With DFT (PBEsol), we obtain for Pt2Al3(10-10) (P-3m1) (thickness t = 3.6 Å) an E_vac − E_F of 4.63 eV.